Computed values

compound & space group & case & functional & E$_{vac}$ − E$_{VBM}$ [eV] \\
\hline
cubic SrSnF$_6$ & Fm-3m & (0 0 1) facet, 8.7 Å thin film & PBEsol+D3(BJ) & 9.1 \\